[HSE06] tetragonal AgMgPd₂ [#123]: cell volume per atom = 16.0 Å3/atom
[PBEsol] tetragonal MgO₂Zn [#141]: cell volume per atom = 9.5 Å3/atom
[PET-OMAD-S (machine-learned potential)] LaPt2Au [P4/mmm]: cell volume per atom = 19.3 Å3/atom
[PBEsol+D3] trigonal Al₂As₃B [#156], (0001)-plane biaxial strain: +1%: E_strained − E_unstrained = 1.977 meV per atom, avg. in-plane stress (+ = tension) = 1.666 GPa